Calculated properties

Calculations on L10 CuNi (m/n superlattice, m = 1, n = 1) with LDA yield an atomic volume of 10.4 A^3/atom.